Compound & Space group & System & Theory & Remark & Result \\
\hline
HfO2 & Pca21 & vacancy of Hf, net spin 0 μB at charge -2 and 1 μB at charge -3, in a metastable form at charge -2 & DD-r2SCAN & one charge is never the lowest (negative U) & transition level ε(2-/3-) measured from the VBM 1.84 eV; transition level ε(2-/3-) measured down from the CBM 5.04 eV \\
amorphous HfO2 capacitor with TiN(001) electrodes and 5.2 excess O atoms per nm² & - & N atom (bonded to 6 Ti at 2.08 to 2.33 Å; 3.0 Å from the defect's centre; 2.1 Å into the electrode from the electrode's outer plane) at O on N's site (4.3 Å into the electrode from the electrode's outer plane) in a stack & r2SCAN & one small model of the interface; the stack has a lower, rebuilt form & ground-state Bader charge of N -1.80 e \\
the reaction Al(C2H5)2(Cp)* → Al(C2H5)2* + (Cp)* on Al-terminated θ-CuAl2(001) & - & - & optB88-vdW//rev-vdW-DF2 & the same calculation in rev-vdW-DF2 missed its lab check & transition-state energy relative to the adsorbed reactant 0.18 eV; energy of the activated complex relative to the reactant in the gas phase -0.97 eV \\
free-standing pentagonal PdS2 ML with S on one Pd site & - & - & r2SCAN+rVV10 & such values missed their lab check & transition level ε(1+/0) measured from the VBM -0.32 eV; transition level ε(1+/0) measured down from the CBM 1.76 eV; absolute (+1/0) transition level (vacuum level = 0) -6.08 eV; transition level ε(0/1-) measured from the VBM 1.93 eV; transition level ε(0/1-) measured down from the CBM -0.50 eV; absolute (0/-1) transition level (vacuum level = 0) -3.82 eV \\
the gas-phase dissociative electron attachment e⁻ + GaCl2Br → GaClBr + Cl⁻ & - & - & B2GP-PLYP-D3(BJ)//ωB97X-D3(BJ) & not checked against measurements & 0 K thermochemical threshold energy 0.54 eV \\
Si-I & - & complex of boron on a lattice site and carbon at an interstitial site, charge state 0, C_2v symmetry & HSE06 at r2SCAN's lattice & - & B-C bond distance at the defect in the 64-site cell with one k-point 1.472 angstrom \\
(11-20)-oriented α-AlF3 & - & ligand transfer F* + HCl → Cl* + HF, which hands Cl to a top Al atom (originally bonded to 5 F), 1.39 nm² supercell & ωB97M-V//r2SCAN+rVV10 & r2SCAN+rVV10 missed its lab check on barriers; a lower path may exist & activation energy E_a, referenced to the adsorbed state 0.52 eV; TS energy relative to separated reactants -0.22 eV; reverse activation energy from the adsorbed products 0.74 eV; overall barrier height with desorption, max(E_j − E_i) for state j after state i 1.19 eV \\
the reaction SiClI3* → SiClI2* + I* on Si-terminated hexagonal MoSi2(10-11) & - & - & RPBE//rev-vdW-DF2 & the saddle has no imaginary mode on a rigid slab; the reactant is unbound in this method, so this means little & transition-state energy relative to the adsorbed reactant 0.35 eV \\
Al2O3/Si(001) & - & Si dangling bond (backed by three Si) (charge 0; spin moment 1 μB; 0.6 Å into the Si from the interface; nearest its centre are Si at 0.0 Å, Si at 2.3 Å and Si at 2.3 Å) in a stack & PBEsol on HSE06 geometries & atoms' shifts narrowly missed their lab check; one small model of the interface & defect-induced initial-state ΔE_B(Si 2p) for one atom at a distance of 0.0 Å from the defect center 0.14 eV; mean initial-state Si 2p core-electron binding energy shift (ΔCEBE) induced by the defect on 2 atoms lying 2.3 Å from its centre 0.04 eV; defect-induced initial-state ΔE_B(Si 2p) for one atom at a distance of 2.4 Å from the defect center 0.01 eV; defect-induced initial-state ΔE_B(O 1s) for one atom at a distance of 3.3 Å from the defect center -0.02 eV; mean initial-state Si 2p core-electron binding energy shift (ΔCEBE) induced by the defect on 2 atoms lying 3.5 Å from its centre 0.04 eV; mean initial-state Si 2p core-electron binding energy shift (ΔCEBE) induced by the defect on 2 atoms lying 3.7 Å from its centre 0.01 eV \\
near-interface oxygen vacancy in a-SiO2/a-InGaZnO4, structural model 2 & - & mixed Ga/In/Zn coordination (1/1/1), 3.4 Å inside a-InGaZnO4 from interface 2 & HSE06 & one site in one model; this method missed its lab check & isotropic hyperfine coupling constant A_iso of the 115In nucleus with the most spin density, charge state +1 6282.5 MHz \\
amorphous SiOCN containing 11 atomic percent hydrogen (modeled as Si40O40N18C10H14) & - & one N2 molecule, at one cell's bottleneck, in a ring of 11 Si, 2 C, 2 N and 7 O atoms, centred 2.24 Å from the nearest atom of the undisturbed glass, closest contact N to H 2.41 Å & r2SCAN+rVV10 & the glass is a bond-switching model; for the intact gas, which may also react with the glass & jump distance 7.7 angstrom; Δr_max of the glass atoms (initial to final state of the jump) 0.1 angstrom; single-jump E_a from the less stable side (coarser settings) 0.42 eV; single-hop migration barrier from the deeper site (coarser settings) 0.48 eV \\
interstitial H in amorphous In-Ga-Zn oxide (In:Ga:Zn = 1:2:1) & - & 171-atom sample no. 4 & r2SCAN + transition-state theory & a learned potential made the glass; not checked against measurements & isotope ratio of diffusion coefficients D_H/D_D at T = 100 °C 3.9; isotope ratio of diffusion coefficients D_H/D_D at T = 200 °C 3.0; isotope ratio of diffusion coefficients D_H/D_D at T = 300 °C 2.5; isotope ratio of diffusion coefficients D_H/D_D at T = 400 °C 2.2 \\
β-Si3N4(0001) with OH and NH coverages of 6.0 and 6.0 nm⁻² & - & etch step (*N)2(*NH)Si(OH) + HCl(g) → (*N)2(*NH)SiCl + H2O(g) (HCl replacing OH), cell area 1.50 nm² & r2SCAN+rVV10 & the surface is metastable, as it has a lower form; charges from the smooth valence density & AIM atomic charge of the reacting Si at the TS geometry 2.98 e; AIM atomic charge of the reacting O at the TS geometry -1.35 e; AIM atomic charge of the reacting Cl at the TS geometry -0.73 e; AIM atomic charge of the reacting H at the TS geometry 0.68 e \\
a shorted capacitor of wurtzite Ga0.67Sc0.33N (0001) between Al(111) electrodes & - & 8 cation planes thick, ordered alloy with zigzag chains of the rarer cation, fcc Al strained to fit the film, single domain, at the interface that the polarization points away from & r2SCAN+rVV10 & not checked against measurements; an electrode reconstructed; an interface reacted & number of contacts from film N to electrode Al, normalized by interface area 35.2 per nm²; d_min(N_film–Al_electrode) 1.79 angstrom; average N(film)–Al(electrode) contact distance 1.86 angstrom; number of contacts from film Ga to electrode Al, normalized by interface area 10.6 per nm²; d_min(Ga_film–Al_electrode) 2.51 angstrom; average Ga(film)–Al(electrode) contact distance 2.69 angstrom \\
TiO2 in the rutile structure with Sc on 2 of the Ti sites and 1 O site left vacant in 8 formula units & - & minimum-energy arrangement among those tried, cell and ions relaxed to zero stress, Imm2, a ≤ b along the undistorted rutile axes & PBEsol on r2SCAN+rVV10 geometries & not checked against measurements & mean Z*_aa(Ti) 5.36 e; mean Born effective charge Z*_bb of Ti 5.36 e; site-averaged BEC of Ti along c 6.15 e; mean Z*_aa(Sc) 4.18 e; mean Born effective charge Z*_bb of Sc 4.18 e; site-averaged BEC of Sc along c 4.96 e \\
decomposition of adsorbed CH2NH2 to adsorbed CH2 and adsorbed NH2 on the Ru(0001) surface & - & - & harmonic transition-state theory on optB88-vdW//rev-vdW-DF2 & the same calculation in rev-vdW-DF2 missed its lab check on barriers & log₁₀ of the forward rate constant k_f (s⁻¹) at 200 °C 3.2; log₁₀ of the forward rate constant k_f (s⁻¹) at 300 °C 5.2; log₁₀ of the forward rate constant k_f (s⁻¹) at 400 °C 6.6; log10 k_b (s⁻¹ per site, unit coverages) at 300 °C 0.4 \\